Simulation summary

Formula & Space group & System & Functional & Remark & Result & experiment \\
\hline
MgYPd$_2$ (110) & P4/mmm & film thickness 7.1 Å & HSE06 & - & work function 3.55 eV & - \\
FeNiB & Ima2 & - & PET-OMat-S (machine-learned potential) & - & elastic Debye temperature 562.3 K & - \\
AuCu$_2$Sn$_3$ & P-3m1 & point defect Au$_{\mathrm{i}}^{0}$, 36-atom supercell, referenced to the pure elements & HSE06 & doubtful: it includes the strain energy of another functional's geometry & formation energy 0.27 eV & - \\
VCr (010) & Cmmm & film thickness 6.2 Å & LDA & - & density of states within about 0.2 eV of the Fermi level 1.257 states/eV per atom & - \\
Co$_5$Ni (10-10) & P-62m & film thickness 11.1 Å & PBEsol & - & surface energy 3.06 J/m2 & - \\
bixbyite La$_2$O$_3$ & - & point defect Ta$_{\mathrm{La}}$ (site 1 of 2), sublattice concentration 1/16 & r2SCAN & - & lattice constant a 11.27 Å; mean distance from the doped site to its 6 nearest neighbours 2.027 Å; change in volume per atom -2.768 % & - \\
wurtzite InP & - & - & GFN1-xTB (tight binding) & - & bulk modulus 68 GPa & InP (zincblende, F-43m): bulk modulus = 71.1 GPa (ultrasonic) \\
TiAg$_2$F$_8$ & P-3m1 & - & rSCAN & - & density of states within about 0.4 eV of the Fermi level 0.139 states/eV per atom & - \\
ScSe$_2$ (001) & C2/m & film thickness 5.2 Å & LDA & - & ionization potential 5.44 eV & - \\
Pt$_8$ZrSn$_7$ & Pmm2 & middle pair & CHGNet 0.3.0 (machine-learned potential) & - & interaction energy of the pair (negative for attraction) 0.036 eV & - \\
Co$_3$Al (110) & Fm-3m & film thickness 4.0 Å & PBEsol & - & mean distance to the nearest neighbour 2.324 Å; distance between the film's outermost nuclei 2.447 Å; shortest distance between two atoms 2.278 Å & - \\
Sc3Co2Al4 & P-6 & neutral Co-on-Al antisite (11-fold site), 27-atom cell, from the pure elements & SOGGA & doubtful: it includes the strain energy of another functional's geometry & formation energy 0.91 eV & - \\
BaCa6 & R-3 & (11-20) surface, 8.2 Å film & PBEsol & - & mean distance to the nearest neighbour 3.693 Å; distance between the film's outermost nuclei 6.802 Å; shortest distance between two atoms 3.631 Å & - \\
rhombohedral LaCuO$_3$ & - & point defect Hf$_{\mathrm{Cu}}$, sublattice concentration 1/8 & r²SCAN+SOC & - & density of states within about 0.4 eV of the Fermi level 0.251 states/eV per atom & - \\
Fr$_2$Sb$_2$As & Fmmm & - & HSE06 & - & calculated band gap 0.77 eV & - \\
TaMo$_4$S$_{10}$ & Cm & 2D form, layer number N = 1 & rev-vdW-DF2 & doubtful: it includes the strain energy of another functional's geometry & formation energy -1.04 eV/atom & - \\
K$_2$PtSb$_2$ (010) & Cmcm & film thickness 14.5 Å & r²SCAN+D3(BJ)-ATM & - & electron affinity 1.90 eV & - \\
Hg$_3$ZnS$_4$ & - & (010) slab, around 8 Å in thickness, indices relative to the ordered structure's axes & PBEsol & - & lattice constant a 7.044 Å; lattice constant b 13.49 Å; mean distance to the nearest neighbour 2.382 Å; height between the outermost atoms 6.660 Å & - \\
Pd$_5$Au (100) & C2/m & film thickness 6.8 Å & r2SCAN & - & mean distance to the nearest neighbour 2.769 Å; distance between the film's outermost nuclei 4.710 Å; shortest distance between two atoms 2.760 Å & - \\
Ir3Co4Pt & P4mm & (110) surface, 7.5 Å film & r2SCAN & - & calculated band gap 0.00 eV & - \\
Ta2VN3 & P-6m2 & neutral B interstitial, 24-atom cell & PBEsol & - & density of states within about 0.4 eV of the Fermi level 0.306 states/eV per atom & - \\
Ga$_4$Al$_3$N$_3$P$_4$ & Cm & point defect C$_{\mathrm{N}}$ (next to 4 Al), sublattice concentration 1/9 & r2SCAN & - & lattice constant a 6.108 Å; lattice constant b 3.527 Å; lattice constant c 20.80 Å; mean distance from the doped site to its 4 nearest neighbours 2.041 Å; change in volume per atom 0.046 % & - \\
Cd4HgS3Te2 & Cm & neutral Hg-on-Te antisite (next to 3 Cd and 1 Hg), 30-atom cell & HSE06 & - & mean outward shift of the defect site's first shell of neighbours -0.026 Å; largest shift of a host atom 1.605 Å & - \\
AuSb & R-3m & - & rev-vdW-DF2 & doubtful: it includes the strain energy of another functional's geometry & formation energy -0.02 eV/atom & - \\